{"formula": "GaTiTaO₆", "sg": "P4₂nm", "xc": "r2SCAN", "crystal density [g/cm³]": 6.81, "energy relative to competing phases [meV atom⁻¹]": 24, "cohesive energy [eV/atom]": 6.49}
{"formula": "NaAgAl₂Se₄", "sg": "I-4", "xc": "r2SCAN", "crystal density [g/cm³]": 4.09, "energy relative to competing phases [meV atom⁻¹]": 9, "cohesive energy [eV/atom]": 3.64}
{"formula": "ErFeRu", "sg": "Imma", "xc": "r2SCAN+rVV10", "crystal density [g/cm³]": 10.81, "energy relative to competing phases [meV atom⁻¹]": 14, "total density of states (TDOS) at EF [per eV per atom]": 0.79}
{"formula": "Cu₂MgSiTe₄", "sg": "I-4", "xc": "r2SCAN+rVV10", "crystal density [g/cm³]": 5.21, "energy relative to competing phases [meV atom⁻¹]": 39, "cohesive energy [eV/atom]": 3.40}
{"formula": "Sr₇Cu₁₆VO₂₄", "sg": "P1", "xc": "r2SCAN+U", "crystal density [g/cm³]": 5.52, "energy relative to competing phases [meV atom⁻¹]": 116}
{"formula": "HfV₂Ga₄", "sg": "I4/mmm", "xc": "r2SCAN", "crystal density [g/cm³]": 8.65, "energy relative to competing phases [meV atom⁻¹]": -41, "cohesive energy [eV/atom]": 4.31, "total density of states (TDOS) at EF [per eV per atom]": 0.17}
{"formula": "KZn4As2P", "sg": "P4/mmm", "xc": "r2SCAN", "crystal density [g/cm³]": 4.75, "energy relative to competing phases [meV atom⁻¹]": 10, "cohesive energy [eV/atom]": 2.37}
{"formula": "NdNi4Ga6", "sg": "P-6m2", "xc": "r2SCAN", "crystal density [g/cm³]": 8.16, "energy relative to competing phases [meV atom⁻¹]": 49, "total density of states (TDOS) at EF [per eV per atom]": 0.48}
{"formula": "LaGd₇Mo₁₂O₄₈", "sg": "Cm", "xc": "r2SCAN", "crystal density [g/cm³]": 4.40, "energy relative to competing phases [meV atom⁻¹]": 12, "cohesive energy [eV/atom]": 6.16}
{"formula": "CrFeAs₄", "sg": "P2/m", "xc": "r2SCAN", "crystal density [g/cm³]": 6.86, "energy relative to competing phases [meV atom⁻¹]": 28, "cohesive energy [eV/atom]": 3.45, "total density of states (TDOS) at EF [per eV per atom]": 0.36}
{"formula": "NaInTe₂", "sg": "I-42d", "xc": "r2SCAN+rVV10", "crystal density [g/cm³]": 4.38, "energy relative to competing phases [meV atom⁻¹]": 20, "cohesive energy [eV/atom]": 2.89}
{"formula": "LiGa₃As₂Te₂", "sg": "P-4m2", "xc": "r2SCAN", "crystal density [g/cm³]": 4.96, "energy relative to competing phases [meV atom⁻¹]": 26, "cohesive energy [eV/atom]": 3.12}